calcium hafnium sulfide in P3m1 was studied in GGA-PBE, where its calculated VBM–CBM gap equals 1.20 eV.
Within DFT-LDA, WAs$_2$O$_7$ in P2$_1$/c is found to have a calculated smallest valence-to-conduction band gap at the same k-point of 2.702 eV.
Mg$_7$Zr in Fm-3m was studied in EAM (force field), where its average volume per atom equals 21.9 Å³ per atom.
Within GGA-PBEsol, L10 NiFe in P4/mmm (+2% isotropic strain within the (110) plane) is found to have a strain perpendicular to the (110) plane of -2.671 %.